tetragonal Ba2S3 in I4_1md, +4.5% strain applied along the [001] axis | GLLB-SC | hole mass (harmonic mean over directions): 1.556 m_e
rhombohedral TiLa2BaO6 in R32, at p = 4 GPa | PBE (remark: doubtful) | shortest distance from Ba to its first shell of neighbours: 2.469 Å | longest distance from Ba to its first shell of neighbours: 2.469 Å
cubic HgNi2Ge in Fm-3m | MACE-MPA-0 (machine-learned potential) | volume: 14.5 Å³/atom
fluorite-type PtAl2 in Fm-3m | PBE (remark: without LO-TO splitting) | highest zone-center phonon: 286 cm-1